Relaxed structures from a DFT study of an O vacancy near the interface of amorphous La2O3 on amorphous HfO2

They can include metastable forms and reference structures, such as a clean host or a free molecule. Learned potentials proposed many of the starting structures, and made any amorphous part.

A periodic cell (Hf80La72O267), relaxed in HSE06:
419
Lattice="11 11 0 -11 11 0 0 0 24.8596" pbc="T T T"
La -9.02 9.174 0.112
La 1.978 9.174 0.11
La 1.193 4.677 0.297
O 4.436 6.156 0.302
La 1.201 15.676 0.294
O 4.431 17.159 0.298
Hf -1.329 7.124 0.352
O -2.711 13.177 0.366
O 8.287 13.179 0.367
Hf -1.323 18.125 0.352
O 0.582 7.393 0.872
La -3.41 10.538 0.903
La 7.59 10.538 0.902
O -10.264 10.848 0.882
O 0.728 10.845 0.879
O 0.587 18.391 0.874
La -6.606 12.938 1.099
La 4.392 12.94 1.097
O -2.145 19.522 1.449
O 0.319 3.018 1.496
La -3.394 4.362 1.469
O -2.152 8.518 1.454
O 0.319 14.019 1.491
La -3.389 15.357 1.461
O -5.093 8.591 1.57
O 5.911 8.586 1.571
O -1.478 5.623 1.71
O -1.482 16.629 1.716
O -8.105 8.564 2.064
O 2.894 8.562 2.059
O -4.966 11.602 2.272
O 6.029 11.602 2.266
O -7.225 14.772 2.377
O 3.764 14.775 2.373
La 4.035 5.969 2.826
La 4.036 16.966 2.83
La 0.788 0.791 2.979
O -4.617 5.719 3.043
La 0.781 11.792 2.972
O -4.614 16.714 3.04
O -7.722 11.824 3.14
O 3.271 11.822 3.141
La -6.428 9.777 3.224
La 4.574 9.774 3.217
La 0.8 7.96 3.321
La 0.805 18.964 3.329
La -3.297 7.707 3.424
O -1.476 11.194 3.443
O 9.529 11.197 3.443
La -3.288 18.704 3.413
O -2.829 3.497 3.544
O -2.835 14.491 3.537
La -0.363 4.266 3.684
O 1.592 5.873 3.734
La -0.36 15.273 3.678
O 1.593 16.876 3.739
La -3.405 12.26 4.003
La 7.596 12.266 3.991
O 1.02 2.59 4.529
O -1.258 7.862 4.464
O -4.413 9.376 4.505
O 6.591 9.367 4.49
O -9.893 10.009 4.469
O 1.102 10.006 4.458
O 1.012 13.587 4.522
La -7.5 13.752 4.536
La 3.493 13.754 4.533
O -1.256 18.867 4.465
O 4.284 4.951 5.005
O -7.141 8.249 5.028
O 3.861 8.232 5.006
O 4.28 15.95 5.016
O 5.8 13.29 5.249
La -4.405 15.546 5.219
La -4.411 4.541 5.254
O -5.192 13.295 5.27
La -1.112 10.076 5.679
La 9.883 10.079 5.677
O -3.674 6.668 5.805
O -0.917 15.386 5.849
O -3.67 17.661 5.799
O -0.912 4.383 5.861
La -8.338 10.447 6.222
La 2.655 10.445 6.196
O -2.554 11.874 6.176
O 8.43 11.868 6.163
La 2.609 6.391 6.301
La 2.608 17.401 6.319
O 0.684 7.624 6.529
La 5.688 8.249 6.519
La -5.315 8.255 6.536
O 0.681 18.629 6.538
La -1.39 6.565 6.618
La -1.393 17.566 6.623
O -8.134 12.944 6.733
O 2.856 12.946 6.727
La 0.558 2.645 6.902
La 0.542 13.642 6.893
O -5.924 10.48 7.126
O 5.072 10.481 7.08
O -10.417 10.87 7.158
O 0.596 10.857 7.154
La -4.429 12.245 7.403
La 6.559 12.259 7.382
O 1.705 4.552 7.643
O 1.703 15.541 7.641
O -1.87 8.823 7.652
O -1.868 19.819 7.664
O 3.042 8.723 7.821
O -7.96 8.75 7.847
O 4.326 5.86 7.867
O 4.307 16.87 7.879
O -4.556 14.509 8.043
O 6.472 14.552 7.953
La -7.083 14.514 8.279
La 3.912 14.527 8.265
La 0.657 8.852 8.534
La 0.635 19.871 8.532
O -1.384 5.97 8.91
O -1.387 16.918 8.898
O -5.093 8.174 9.087
O 5.898 8.195 9.059
O 0.537 2.393 9.321
La 4.331 10.016 9.306
O 0.484 13.383 9.306
La -6.654 10.001 9.364
O -3.577 11.274 9.514
O 7.428 11.311 9.498
O 4.433 12.388 9.537
La -3.268 4.799 9.577
O -6.566 12.388 9.6
La -3.289 15.81 9.593
La -2.953 8.995 9.661
La 8.024 9.035 9.677
La 0.568 4.939 9.897
La 3.934 6.668 9.91
La 0.577 15.934 9.882
O 1.695 7.142 10.031
O -8.913 10.347 10.031
O 2.098 10.307 10.035
La 3.957 17.67 9.952
O 1.686 18.11 10.004
La -1.302 12.025 10.196
La 9.725 12.034 10.187
O 2.916 4.169 10.342
O 2.876 15.064 10.348
O -0.764 9.654 10.367
O -0.763 20.67 10.356
O -1.813 3.405 10.55
O -1.912 14.353 10.568
La -8.866 12.443 10.734
La 2.131 12.445 10.676
O 5.895 15.072 11.115
O -5.129 15.104 11.175
La -4.881 12.81 11.305
La 6.089 12.754 11.29
O -7.083 8.598 11.548
O -3.153 5.919 11.76
La 1.228 8.904 11.795
O -3.122 16.926 11.778
La 1.319 19.855 11.753
O -2.661 12.183 12.137
O 8.344 12.211 12.108
O 0.075 1.357 12.204
O 0.083 12.354 12.201
O 4.468 6.017 12.282
O -3.356 9.528 12.325
O 7.703 9.549 12.302
O 4.419 16.913 12.299
O 0.933 4.664 12.39
O -0.235 7.118 12.369
O -7.162 12.727 12.393
O 3.809 12.702 12.358
O 0.901 15.678 12.393
O -0.217 18.152 12.372
La 3.188 4.024 12.697
La 3.123 14.959 12.735
Hf -4.655 5.131 12.805
Hf -4.62 16.172 12.842
La -1.408 3.253 12.873
La -1.402 14.248 12.879
La -2.351 7.66 13.11
La -2.327 18.685 13.113
O -8.966 10.74 13.201
Hf -6.764 7.714 13.306
O 1.99 10.699 13.263
Hf 4.261 7.706 13.423
O -3.799 14.325 13.37
O 7.19 14.317 13.357
O 2.261 7.451 13.504
O 2.235 18.477 13.543
Hf -2.977 10.97 13.618
Hf 8.043 10.995 13.598
O -4.99 11.779 13.586
O 6.035 11.766 13.561
O -4.776 7.177 13.671
O 6.247 7.202 13.718
Hf 0.739 6.164 13.788
Hf 0.728 17.179 13.801
Hf 3.857 11.318 13.917
Hf -7.146 11.398 13.994
Hf 0.395 0.575 14.111
O -1.151 9.887 14.117
O 9.866 9.884 14.119
Hf 0.378 11.6 14.134
O -6.607 9.453 14.405
O 5.172 15.35 14.449
O -1.437 1.508 14.522
O 4.425 9.437 14.501
O -1.444 12.524 14.546
O -5.807 15.387 14.459
O 1.318 2.256 14.626
O 1.314 13.288 14.611
O -0.412 4.576 14.709
O -0.419 15.578 14.715
O 2.39 5.017 14.863
O -3.097 5.852 14.862
Hf 6.266 13.436 14.943
O 2.368 16.035 14.862
O -3.1 16.831 14.858
O -0.674 7.252 15.03
Hf -4.715 13.461 14.961
O -0.688 18.25 15.038
O 4.212 12.9 15.064
O -6.797 12.981 15.102
O -3.351 8.948 15.446
O -6.557 7.06 15.459
O 4.456 7.059 15.501
O 7.664 8.952 15.464
Hf -4.463 7.116 15.741
O 7.475 11.743 15.655
O -3.528 11.758 15.665
Hf 6.578 7.117 15.786
Hf 1.12 3.7 15.945
O -8.286 10.871 15.907
O 2.73 10.853 15.946
Hf 1.116 14.712 15.954
O -2.948 3.275 16.055
Hf 4.116 4.87 16.123
Hf -1.579 5.493 16.149
Hf -1.277 8.948 16.066
O -2.954 14.293 16.076
Hf 4.107 15.898 16.098
Hf -1.272 19.955 16.062
O -0.024 11.014 16.184
O 10.978 10.999 16.177
Hf -1.594 16.466 16.157
Hf -7.059 9.106 16.399
Hf 3.955 9.116 16.479
O -5.887 11.002 16.5
O 5.132 11.004 16.582
Hf 9.265 12.451 16.642
Hf -1.737 12.448 16.675
O 2.91 14.421 16.826
O 2.892 3.417 16.864
O 0.417 5.65 16.891
O -5.559 14.041 16.872
O 5.447 14.018 16.851
O 0.403 16.66 16.894
Hf -4.174 10.24 17.035
O -2.262 7.221 17.075
Hf 6.848 10.242 17.058
O -2.308 18.196 17.067
O -0.307 2.88 17.158
O -5.081 5.572 17.182
O -5.258 8.44 17.206
O 2.223 8.365 17.214
Hf -7.234 12.518 17.177
Hf 3.769 12.515 17.151
O -0.317 13.899 17.156
O -5.067 16.567 17.21
O 2.225 19.374 17.181
O 5.772 8.435 17.255
O -2.182 10.436 17.431
O 8.841 10.452 17.441
O 3.352 6.022 17.641
Hf -9.556 10.342 17.556
Hf 1.442 10.35 17.565
O 3.34 17.034 17.63
O -0.156 8.962 17.746
O -0.153 19.94 17.745
Hf 7.113 14.65 17.842
Hf -3.893 14.663 17.869
O -2.257 4.897 18.018
O 1.853 12.376 18.044
O -2.247 15.886 18.043
O -9.149 12.363 18.058
O -3.111 12.815 18.214
O 7.921 12.817 18.205
Hf 1.442 6.586 18.31
O -7.517 10.306 18.268
O 3.469 10.29 18.311
Hf 1.433 17.6 18.304
O 1.428 4.504 19.018
Hf -6.166 6.248 18.957
Hf 4.839 6.244 18.976
O -4.753 10.29 18.986
O 6.261 10.306 19.012
O 1.429 15.502 19.003
O -0.89 12.049 19.103
O -6.373 12.677 19.143
O 4.62 12.684 19.145
O -0.872 1.041 19.175
Hf 0.573 2.624 19.166
Hf -2.109 6.52 19.187
O 8.476 8.502 19.242
Hf 0.577 13.625 19.16
Hf -2.114 17.519 19.195
O -2.519 8.502 19.255
Hf -1.148 10.009 19.335
Hf 9.857 10.003 19.341
O -4.152 6.519 19.612
O -0.14 6.945 19.648
O -10.065 10.28 19.574
O 0.922 10.314 19.586
O -4.15 17.509 19.64
O -0.145 17.946 19.653
O 4.458 4.549 19.843
O 7.031 14.417 19.85
O 4.456 15.559 19.835
Hf -6.527 10.781 19.942
O -3.966 14.421 19.872
Hf 4.481 10.794 19.954
O 2.724 6.631 20.091
O -6.216 7.922 20.095
O 4.788 7.923 20.106
O 2.713 17.636 20.084
Hf -4.317 8.612 20.161
Hf 6.685 8.619 20.168
O -1.061 3.304 20.311
O -1.054 14.286 20.315
Hf -2.558 12.853 20.352
Hf 8.447 12.853 20.354
O 1.72 2.609 20.846
Hf 2.436 4.669 20.83
O 8.486 10.742 20.805
O -2.503 10.757 20.8
O 1.722 13.61 20.84
Hf -5.734 13.836 20.794
Hf 5.27 13.843 20.782
Hf 2.436 15.67 20.82
O -7.837 9.64 21.161
O 3.164 9.645 21.175
O -1.932 5.86 21.293
O -0.652 9.107 21.257
O -1.929 16.854 21.296
O -0.65 20.107 21.259
O 5.74 9.947 21.42
O -5.258 9.95 21.407
O 0.651 5.204 21.515
Hf -9.765 9.935 21.483
Hf 1.235 9.937 21.486
O 0.65 16.201 21.51
O -4.285 12.679 21.642
O 6.717 12.687 21.638
O -6.872 12.049 21.654
O 4.132 12.054 21.663
O -3.433 7.939 21.814
O 7.575 7.938 21.817
Hf -0.178 7.015 21.941
Hf -7.385 7.638 21.851
Hf 3.616 7.641 21.857
Hf -0.175 18.013 21.941
O -7.264 14.493 22.03
O 3.737 14.499 22.021
Hf -0.887 4.033 22.27
Hf -0.887 15.031 22.271
O -4.878 15.231 22.317
O 6.125 15.237 22.311
O -1.904 2.191 22.413
O 1.544 8.112 22.436
O -1.907 13.191 22.415
O 1.546 19.113 22.434
Hf -3.636 5.94 22.514
Hf -2.419 9.559 22.542
Hf 8.583 9.559 22.546
Hf -3.638 16.937 22.51
O 3.002 5.833 22.592
O 3.001 16.834 22.584
O -5.613 6.679 22.701
O 5.388 6.678 22.702
O -9.9 11.433 22.692
O 1.1 11.436 22.693
Hf -8.512 13.007 22.817
Hf 2.492 13.009 22.813
Hf -5.996 10.707 23.125
Hf 5.001 10.706 23.132
O 0.644 3.117 23.371
O -2.598 4.389 23.421
O -1.289 8.074 23.378
O 0.646 14.117 23.369
O -2.599 15.388 23.423
O -1.28 19.074 23.379
Hf -3.734 13.563 23.496
Hf 7.265 13.566 23.495
Hf 4.514 4.761 23.623
Hf 4.516 15.764 23.616
O -0.386 5.74 23.668
O -6.886 8.816 23.654
O 4.114 8.813 23.662
O -0.381 16.738 23.668
O -4.302 9.434 23.837
O 6.701 9.433 23.842
O -1.921 10.729 23.977
O 9.081 10.731 23.981
O -7.619 11.581 24.128
O 3.378 11.582 24.133
O -4.933 11.979 24.204
O 6.067 11.98 24.202
O 3.076 3.386 24.377
O 3.08 14.387 24.37
O -3.575 6.618 24.459
O -3.571 17.617 24.455
La -0.519 1.427 24.578
La -0.519 12.426 24.572
Hf -5.31 7.741 24.654
Hf 5.694 7.739 24.654
O -5.134 14.623 24.781
O 5.866 14.626 24.777

A periodic cell (Hf80La72O267, charge -1, net moment 1 μB), relaxed in HSE06:
419
Lattice="11 11 0 -11 11 0 0 0 24.8596" pbc="T T T"
La -9.023 9.17 0.11
La 1.976 9.159 0.122
La 1.201 4.671 0.299
O 4.435 6.151 0.304
La 1.194 15.669 0.301
O 4.426 17.157 0.295
Hf -1.33 7.116 0.36
O -2.71 13.176 0.367
O 8.28 13.174 0.368
Hf -1.33 18.122 0.354
O 0.578 7.384 0.888
La -3.41 10.533 0.906
La 7.583 10.534 0.904
O -10.27 10.844 0.878
O 0.724 10.832 0.879
O 0.58 18.396 0.877
La -6.606 12.933 1.095
La 4.383 12.933 1.093
O 0.316 3.016 1.494
La -3.404 4.352 1.478
O -2.162 8.513 1.451
O 0.319 14.007 1.491
La -3.391 15.357 1.47
O -2.157 19.512 1.458
O -5.099 8.588 1.569
O 5.899 8.581 1.579
O -1.494 5.617 1.718
O -1.469 16.61 1.703
O 2.892 8.548 2.07
O -8.109 8.559 2.061
O -4.966 11.601 2.271
O 6.025 11.599 2.264
O 3.762 3.769 2.365
O 3.743 14.775 2.362
La 4.035 5.963 2.825
La 4.031 16.957 2.825
La 0.784 0.786 2.975
O -4.63 5.709 3.04
La 0.775 11.782 2.974
O -4.616 16.712 3.044
O -7.724 11.819 3.127
O 3.266 11.826 3.103
La -6.431 9.77 3.221
La 4.563 9.773 3.233
La 0.795 18.963 3.327
La -3.306 7.696 3.422
La 7.689 7.71 3.435
La 0.809 7.959 3.351
O -1.482 11.185 3.44
O 9.525 11.197 3.447
O -2.833 14.49 3.544
O -2.836 3.491 3.557
La -0.366 4.261 3.684
O 1.588 5.862 3.739
La -0.368 15.266 3.685
O 1.585 16.877 3.744
La -3.406 12.258 4.003
La 7.584 12.258 3.996
O 1.022 2.582 4.521
O -1.267 7.859 4.456
O -4.421 9.367 4.498
O 6.564 9.365 4.498
O -9.892 10.006 4.459
O 1.112 10.014 4.472
O 1 13.581 4.521
La -7.499 13.745 4.525
La 3.48 13.738 4.525
O -1.265 18.871 4.468
O 4.281 4.937 4.993
O -7.147 8.245 5.023
O 3.831 8.234 5.021
O 4.269 15.931 5.011
O 5.778 13.268 5.243
La -4.414 15.54 5.25
La -4.429 4.524 5.277
O -5.196 13.287 5.262
La -1.112 10.072 5.689
La 9.879 10.081 5.679
O -3.682 6.657 5.796
O -3.677 17.661 5.81
O -0.893 4.382 5.863
O -0.918 15.388 5.855
La -8.333 10.441 6.214
O 8.399 11.848 6.165
O -2.556 11.872 6.174
La 2.593 6.382 6.296
La 2.656 10.412 6.252
La 2.598 17.396 6.297
O 0.67 7.64 6.5
La -5.321 8.245 6.542
O 0.68 18.637 6.528
La -1.403 6.565 6.609
La 5.645 8.212 6.572
La -1.395 17.571 6.621
O -8.121 12.943 6.728
O 2.848 12.94 6.717
La 0.569 2.636 6.896
La 0.547 13.631 6.896
O 5.052 10.446 7.119
O -5.921 10.479 7.116
O -10.414 10.881 7.14
O 0.58 10.851 7.174
La -4.43 12.245 7.405
La 6.52 12.235 7.385
O 1.728 4.538 7.639
O -1.891 8.812 7.639
O 1.704 15.543 7.618
O -1.853 19.825 7.668
O 4.353 5.886 7.804
O -7.958 8.759 7.842
O 4.314 16.892 7.848
O 3.038 8.667 7.855
O 6.473 14.561 7.908
O -4.545 14.533 7.989
La -7.076 14.52 8.262
La 3.909 14.541 8.251
La 0.642 8.816 8.543
La 0.638 19.88 8.527
O -1.401 5.973 8.895
O -1.388 16.933 8.896
O -5.098 8.183 9.074
O 5.916 8.171 9.09
O 0.534 2.37 9.299
O 0.52 13.396 9.318
La -6.651 10.009 9.36
La 4.345 9.979 9.402
O -3.567 11.281 9.508
O 7.429 11.316 9.493
O 4.411 12.417 9.511
La -3.266 4.784 9.574
O -6.54 12.399 9.576
La -3.289 15.82 9.582
La -2.957 8.997 9.662
La 8.034 9.039 9.681
La 0.532 4.911 9.904
La 3.888 6.623 9.894
La 0.577 15.941 9.871
La 3.94 17.678 9.931
O 1.635 7.077 9.991
O 2.071 10.304 10.016
O -8.905 10.358 10.021
O 1.671 18.132 9.994
La -1.275 12.019 10.191
La 9.73 12.043 10.191
O 2.895 4.111 10.346
O 2.899 15.184 10.313
O -0.751 20.688 10.35
O -0.78 9.648 10.352
O -1.741 3.453 10.547
O -1.918 14.35 10.548
La 2.167 12.426 10.683
La -8.855 12.461 10.719
O -5.123 15.113 11.146
O 5.922 15.073 11.102
La 6.068 12.707 11.276
La -4.865 12.817 11.3
O -7.078 8.62 11.542
O -3.143 5.937 11.747
La 1.321 19.873 11.75
La 1.273 8.884 11.776
O -3.117 16.93 11.777
O -2.654 12.184 12.126
O 8.368 12.244 12.098
O 0.098 1.363 12.206
O 0.081 12.358 12.199
O 4.456 6 12.279
O -3.353 9.532 12.326
O 7.734 9.575 12.296
O 4.45 16.941 12.268
O 0.938 4.681 12.402
O -0.221 7.132 12.383
O -7.152 12.719 12.382
O 3.799 12.836 12.367
O 0.87 15.691 12.374
O -0.221 18.181 12.372
La 3.18 4.021 12.706
La 3.125 15.025 12.703
Hf -4.64 5.132 12.785
Hf -4.632 16.182 12.822
La -1.391 3.27 12.879
La -1.397 14.252 12.866
La -2.337 7.67 13.112
La -2.334 18.7 13.118
O -8.96 10.737 13.213
O 2.009 10.73 13.228
Hf -6.75 7.726 13.293
Hf 4.266 7.773 13.327
O -3.801 14.334 13.351
O 7.219 14.348 13.369
O 2.272 7.481 13.525
O 6.086 11.804 13.55
O 2.248 18.46 13.514
Hf -2.968 10.978 13.614
Hf 8.067 11.028 13.593
O -4.982 11.787 13.581
O -4.767 7.185 13.67
O 6.237 7.222 13.679
Hf 0.755 6.186 13.805
Hf 3.902 11.311 13.794
Hf 0.719 17.189 13.79
Hf -7.136 11.401 13.985
Hf 0.406 0.583 14.118
O -1.154 9.891 14.122
O 9.878 9.892 14.131
Hf 0.389 11.599 14.123
O -6.599 9.458 14.404
O 5.163 15.354 14.43
O -1.431 1.513 14.525
O 4.427 9.441 14.501
O -1.444 12.522 14.534
O -5.799 15.386 14.456
O 1.323 2.268 14.629
O 1.287 13.294 14.616
O -0.404 4.59 14.717
O -0.428 15.59 14.709
O 2.386 5.027 14.863
O -3.087 5.865 14.871
Hf 6.27 13.445 14.931
O 2.357 16.047 14.859
O -3.112 16.854 14.863
O -0.664 7.263 15.041
Hf -4.711 13.472 14.951
O -0.684 18.256 15.033
O 4.246 12.846 15.051
O -6.793 12.983 15.093
O -6.557 7.065 15.45
O 4.452 7.04 15.471
O -3.347 8.948 15.457
O 7.666 8.936 15.469
Hf -4.465 7.12 15.736
O 7.478 11.738 15.663
O -3.526 11.757 15.662
Hf 6.536 7.123 15.755
O -8.283 10.877 15.909
Hf 1.109 14.721 15.948
Hf 1.123 3.708 15.953
O 2.713 10.834 15.976
O -2.942 3.273 16.062
Hf 4.114 4.899 16.105
Hf -1.274 8.958 16.072
O -2.954 14.295 16.062
Hf 4.107 15.896 16.085
Hf -1.266 19.957 16.07
Hf -1.574 5.5 16.158
O -0.032 11.012 16.183
O 10.983 11.013 16.188
Hf -1.598 16.484 16.152
Hf -7.058 9.11 16.397
Hf 3.938 9.116 16.465
O -5.885 11.005 16.503
O 5.127 10.983 16.615
Hf -1.732 12.446 16.658
Hf 9.263 12.451 16.654
O 5.442 14.026 16.84
O 2.911 14.411 16.797
O 2.902 3.43 16.857
O 0.422 5.655 16.9
O -5.549 14.031 16.869
O 0.401 16.66 16.895
Hf -4.171 10.242 17.033
O -2.247 7.226 17.089
Hf 6.845 10.225 17.052
Hf 3.765 12.501 17.117
O -2.256 18.212 17.089
O -0.306 2.888 17.159
O -5.082 5.575 17.176
O -5.259 8.442 17.205
O 2.209 8.353 17.214
O 5.759 8.421 17.244
Hf -7.226 12.531 17.169
O -0.315 13.892 17.159
O -5.068 16.569 17.202
O 2.226 19.376 17.176
O -2.182 10.444 17.441
O 8.839 10.445 17.445
O 3.354 6.03 17.645
Hf 1.442 10.349 17.575
Hf -9.55 10.352 17.559
O 3.34 17.031 17.623
O -0.16 8.967 17.758
Hf 7.107 14.651 17.836
O -0.143 19.952 17.752
Hf -3.887 14.661 17.861
O -2.26 4.898 18.022
O -2.25 15.89 18.034
O -9.14 12.374 18.056
O 1.856 12.373 18.053
O -3.09 12.822 18.21
O 7.912 12.818 18.21
Hf 1.445 6.601 18.313
O -7.517 10.302 18.27
O 3.459 10.257 18.335
Hf 1.436 17.601 18.299
O 1.432 4.501 19.019
Hf -6.165 6.249 18.95
Hf 4.848 6.244 18.968
O -4.752 10.291 18.987
O 6.269 10.29 19.013
O 1.435 15.499 18.998
O -0.877 1.05 19.148
O -0.881 12.045 19.136
O -6.371 12.679 19.142
O 4.624 12.678 19.137
Hf 0.576 2.627 19.164
Hf -2.109 6.522 19.188
Hf 0.579 13.621 19.157
Hf -2.103 17.524 19.186
O -2.518 8.504 19.263
O 8.483 8.505 19.26
Hf -1.145 10.009 19.347
Hf 9.858 10.012 19.341
O -4.153 6.522 19.608
O -10.066 10.302 19.581
O 0.927 10.306 19.602
O -4.142 17.51 19.634
O -0.141 6.948 19.657
O -0.136 17.945 19.653
O 4.46 4.554 19.844
O 7.029 14.425 19.847
O 4.457 15.561 19.829
Hf -6.526 10.782 19.939
Hf 4.487 10.791 19.945
O -3.967 14.419 19.866
O 2.715 6.635 20.1
O -6.215 7.921 20.093
O 4.79 7.912 20.114
O 2.715 17.637 20.078
Hf -4.316 8.613 20.163
Hf 6.685 8.611 20.172
O -1.058 3.302 20.316
Hf 8.445 12.86 20.349
O -1.055 14.294 20.314
Hf -2.553 12.854 20.352
O 1.72 2.607 20.848
Hf 2.436 4.67 20.829
O -2.51 10.752 20.808
O 8.503 10.758 20.811
O 1.72 13.613 20.842
Hf -5.731 13.837 20.791
Hf 5.268 13.839 20.771
Hf 2.437 15.671 20.815
O -7.838 9.639 21.157
O 3.175 9.646 21.197
O -1.932 5.857 21.299
O -0.651 9.107 21.27
O -1.925 16.858 21.299
O -0.648 20.106 21.26
O -5.262 9.948 21.407
O 5.749 9.947 21.422
O 0.651 5.202 21.519
Hf -9.764 9.935 21.485
Hf 1.241 9.935 21.496
O 0.653 16.201 21.509
O -4.284 12.681 21.643
O 6.719 12.693 21.631
O -6.872 12.048 21.654
O 4.133 12.055 21.66
Hf -7.383 7.638 21.847
O -3.435 7.937 21.816
O 7.574 7.937 21.826
Hf -0.178 7.013 21.945
Hf 3.616 7.635 21.861
Hf -0.174 18.012 21.943
O -7.262 14.493 22.027
O 3.739 14.499 22.015
Hf -0.888 4.032 22.275
Hf -0.884 15.031 22.27
O -4.875 15.231 22.317
O 6.125 15.237 22.312
O -1.905 2.193 22.418
O 1.544 8.108 22.445
O -1.904 13.19 22.415
O 1.548 19.113 22.435
Hf -3.637 5.938 22.517
Hf -2.418 9.554 22.546
Hf 8.585 9.56 22.545
Hf -3.634 16.936 22.512
O 3.001 5.829 22.598
O 3.003 16.835 22.578
O -5.614 6.68 22.7
O 5.389 6.673 22.707
O -9.9 11.431 22.695
O 1.095 11.442 22.692
Hf -8.512 13.006 22.815
Hf 2.492 13.01 22.808
Hf -5.996 10.707 23.125
Hf 4.992 10.699 23.128
O 0.645 3.114 23.373
O -2.599 4.388 23.427
O -1.292 8.065 23.384
O 0.643 14.118 23.371
O -2.596 15.387 23.422
O -1.279 19.076 23.383
Hf -3.731 13.563 23.497
Hf 7.261 13.565 23.493
Hf 4.517 4.76 23.622
Hf 4.513 15.762 23.613
O -0.381 5.735 23.675
O -6.888 8.816 23.652
O 4.113 8.806 23.671
O -0.378 16.739 23.668
O -4.304 9.432 23.838
O 6.697 9.428 23.847
O -1.923 10.726 23.98
O 9.078 10.727 23.985
O -7.619 11.579 24.128
O 3.371 11.579 24.129
O -4.932 11.978 24.203
O 6.062 11.976 24.193
O 3.079 3.381 24.374
O 3.077 14.386 24.364
O -3.581 6.615 24.461
O -3.57 17.613 24.46
La -0.525 1.427 24.577
La -0.516 12.421 24.571
Hf -5.314 7.739 24.653
Hf 5.694 7.736 24.66
O -5.131 14.622 24.782
O 5.862 14.625 24.776
